Simulation summary

monoclinic monocalcium aluminate in P2_1/m, monoclinic, (0 1 0) face, 3.8 Å slab by HSE06 -> surface formation energy 0.92 J/m²
monoclinic LaCa2SbO6 in P2_1/c, monoclinic, (0 0 1) face, 12.3 Å slab by PBEsol (remark: doubtful: the cells may differ in a second way, such as a distortion that only some of them made, so their differences needn't come from the stated change) -> surface formation energy 1.34 J/m²
half-Heusler BiPdYb, (1 1 0) face, 7.0 Å slab by HSE06 (remark: doubtful: it includes the strain energy of another functional's geometry) -> surface formation energy 0.77 J/m²
monoclinic Al3Ga2Zr in C2/c, monoclinic, (0 0 1) face, 15.6 Å slab by PET-MAD-S 1.6 (machine-learned potential) -> surface formation energy 0.96 J/m²
monoclinic LaSbP2 in Cm, monoclinic, (0 1 0) face, 15.9 Å slab by r²SCAN (remark: doubtful: the cells may differ in a second way, such as a distortion that only some of them made, so their differences needn't come from the stated change) -> surface formation energy 0.82 J/m²
Pd3Ni in P63/mmc, (0001) surface, 4.4 Å film by PET-OMat-S (machine-learned potential) -> surface formation energy 1.33 J/m²
hexagonal Ga3InAg3 in P6_3/mmc, hexagonal, (0001) face, 7.1 Å slab by PBEsol -> surface formation energy 0.58 J/m²
monoclinic Al8Mo2Nb in C2/m, monoclinic, (1 0 0) face, 9.1 Å slab by r2SCAN+D3(BJ)-ATM+SOC (remark: doubtful: it includes the strain energy of another functional's geometry) -> surface formation energy 2.46 J/m²
orthorhombic ordered Sc0.75In0.25N in Pmmn, orthorhombic, (0 1 0) face, 11.3 Å slab by HSE06 (remark: doubtful: it includes the strain energy of another functional's geometry) -> surface formation energy 1.17 J/m²
tetragonal NiCo2Rh in I4/mmm, tetragonal, (1 0 0) face, 3.6 Å slab by vdW-DF2 (remark: doubtful: it includes the strain energy of another functional's geometry) -> surface formation energy 1.66 J/m²
hexagonal Fr3OI in P6_3/mmc, hexagonal, (10-10) face, 7.0 Å slab by LDA (VWN) (remark: doubtful: it includes the strain energy of another functional's geometry) -> surface formation energy 0.12 J/m²
orthorhombic CuPd2Ca2 in Immm, orthorhombic, (1 0 0) face, 4.2 Å slab by HISS (remark: doubtful: it includes the strain energy of another functional's geometry) -> surface formation energy 0.95 J/m²
Ba3Sr in P-6m2, (11-20) surface, 6.4 Å film by PET-OMAD-S (machine-learned potential) -> surface formation energy 0.28 J/m²
rhombohedral Zn2Cd2MgSe5 in R3m, rhombohedral, (11-20) face, 8.3 Å slab by BLYP (remark: doubtful: it includes the strain energy of another functional's geometry) -> surface formation energy 0.24 J/m²
LaPtGe3 in I4mm, (100) surface, 9.0 Å film by PBEsol -> surface formation energy 0.91 J/m²
LaTaGe in P4/nmm, (100) surface, 6.1 Å film by r²SCAN -> surface formation energy 1.61 J/m²
hexagonal AlAgCo2 in P-6m2, hexagonal, (11-20) face, 4.0 Å slab by r²SCAN -> surface formation energy 1.59 J/m²
tetragonal Ti5CN4 in I4/mmm, tetragonal, (1 1 0) face, 4.2 Å slab by HSE06 (remark: doubtful: it includes the strain energy of another functional's geometry) -> surface formation energy 1.62 J/m²
Ti in R-3m, (11-20) surface, 7.2 Å film by MS1 (remark: doubtful: it includes the strain energy of another functional's geometry) -> surface formation energy 2.02 J/m² [experiment: Ti (P63/mmc): mean surface energy = 1.7 J/m²]
SrCa2Ga2 in I4/mmm, (100) surface, 14.5 Å film by r2SCAN+SOC (remark: doubtful: it includes the strain energy of another functional's geometry) -> surface formation energy 0.55 J/m²
CoCu3Sn6 in P21/c, (001) surface, 13.7 Å film by r2SCAN+rVV10 (remark: doubtful: it includes the strain energy of another functional's geometry) -> surface formation energy 0.99 J/m²
trigonal AlIn3As2Sb2 in P3m1, trigonal, (11-20) face, 6.6 Å slab by r²SCAN -> surface formation energy 0.42 J/m²
rhombohedral ordered Zr0.5Ti0.5As in R3m, rhombohedral, (11-20) face, 5.5 Å slab by MS-B86bl (remark: doubtful: it includes the strain energy of another functional's geometry) -> surface formation energy 1.33 J/m²
monoclinic AlAuS2 in P2/c, monoclinic, (1 1 0) face, 9.4 Å slab by optPBE-vdW (remark: doubtful: it includes the strain energy of another functional's geometry) -> surface formation energy 0.73 J/m²
orthorhombic PtNbGe in Pnma, orthorhombic, (0 1 0) face, 9.8 Å slab by PBEsol -> surface formation energy 2.17 J/m²
orthorhombic SnPb4S4Se in Imm2, orthorhombic, (0 1 0) face, 11.8 Å slab by HSE06 -> surface formation energy 0.06 J/m²
trigonal Ga2Mn2Si in P-3m1, trigonal, (0001) face, 14.9 Å slab by r²SCAN -> surface formation energy 1.54 J/m²
tetragonal Sc8Y in I4/mmm, tetragonal, (1 1 0) face, 20.7 Å slab by r²SCAN -> surface formation energy 1.23 J/m²
tetragonal Pt3Mg5 in I4/mcm, tetragonal, (1 0 1) face, 7.0 Å slab by LDA (remark: doubtful: it includes the strain energy of another functional's geometry) -> surface formation energy 1.42 J/m²
HfTa2Ge2 in P4/mbm, (101) surface, 12.5 Å film by optB88-vdW (remark: doubtful: it includes the strain energy of another functional's geometry) -> surface formation energy 2.24 J/m²
orthorhombic SnAu3In in Pmmn, orthorhombic, (1 0 0) face, 11.1 Å slab by GAM (remark: doubtful: it includes the strain energy of another functional's geometry) -> surface formation energy 0.28 J/m²
hexagonal AuAgBa2As2 in P-6m2, hexagonal, (11-20) face, 4.5 Å slab by HSE06 (remark: doubtful: it includes the strain energy of another functional's geometry) -> surface formation energy 0.64 J/m²